Calculated properties

1. In2PAs [P-4m2]: DFT (PBEsol) (remark: without LO-TO splitting) highest phonon wavenumber at q = 0 (without LO–TO splitting) 296 cm^-1
2. CdHgS₂ [P3m1, #156], +1% [0001] uniaxial strain: DFT (PBEsol) a-axis length 4.137 angstrom, c-axis length 6.818 angstrom, density 6.198 g/cm³, nearest-neighbor distance averaged over all atoms 2.538 angstrom, shortest Hg–neighbor distance in the first coordination shell 2.547 angstrom, distance from mercury to the furthest atom in its first coordination sphere 2.554 angstrom
3. SnGeSi4O12 [C2], -2.4% biaxial strain in the (001) plane, other dimensions held: rigid-ion Morse (force field) E_strain 3.766 meV atom⁻¹, avg. in-plane stress (+ = tension) -1.832 GPa
4. TaBSi₂ [P3m1, #156]: DFT (PBEsol) elastic stiffness c44 67.21 GPa, Poisson's ratio (Voigt–Reuss–Hill average) 0.318, longitudinal wave velocity of the polycrystalline aggregate 5.906 km s⁻¹, isotropic aggregate V_S 3.051 km s⁻¹, θ_D^el 425.2 K
5. TaV₇N₈ [Fmm2, #42]: PET-OMat-S (machine-learned potential) formation enthalpy -1.21 eV per atom
6. BaSrRu₂O₆ [P4/mmm, #123], ε_biax = -1.5% in the (001) plane: WC N(E) within ~0.2 eV of E_F 0.532 states/eV per atom
7. TiWO₄ [Cmmm, #65], ε_biax = +1.2% in the (001) plane: DFT (PBE) a-axis length 6.756 angstrom, b-axis lattice constant 7.000 angstrom, c-axis length 2.842 angstrom, density 7.307 g/cm³, nearest-neighbor distance averaged over all atoms 2.001 angstrom, shortest W–neighbor distance in the first coordination shell 1.982 angstrom
8. YSc2InN4 [I-4m2]: PET-OMAD-S+D3(BJ) (machine-learned potential) formation enthalpy -1.54 eV per atom
9. diaboleite (H₄Pb₂CuO₄Cl₂), ε_biax = +1% in the (001) plane: DFT (PBEsol) (001) out-of-plane strain -0.749 %
10. Li4MoCrO8 [Amm2], -1.6% uniaxial strain along [010]: DFT (PBEsol) a-axis length 6.297 angstrom, b-axis lattice constant 5.713 angstrom, c-axis length 8.602 angstrom, density 3.259 g/cm³, nearest-neighbor distance averaged over all atoms 1.784 angstrom, shortest O–neighbor distance in the first coordination shell 1.642 angstrom
11. Ag₂GaAlS₄ [Fmm2, #42]: optB88-vdW (remark: doubtful: it includes the strain energy of another functional's geometry) relative energy E_rel (reference: I4̄ ordering) 32.84 meV atom⁻¹
12. rutile (titanium(IV) oxide), -2.4% [001] uniaxial strain: r2SCAN meta-GGA static dielectric constant ε_0 239.1 [experimental value: unstrained TiO2 (rutile, P42/mnm): static permittivity = 85 (ceramic, 99.5% TiO2)]
13. HfTiGe2O8 [Immm]: DFT (PBE) lowest optical-branch frequency at the BZ center (negative for an imaginary mode) 79.99 cm^-1
14. GeSi₇ [I4̄2m, #121]: DFT-LDA average volume per atom 20.3 Å^3/atom
15. TaTiAl₆ [C2/m, #12]: DFT (PBEsol) N(E) within ~0.2 eV of E_F 0.311 states/eV per atom
16. GeS (germanium(II) sulfide), two-dimensional structure, uniaxial strain of +1.2% in the sheet plane, transverse to the shortest primitive vector: DFT-LDA E_vac − E_CBM 3.58 eV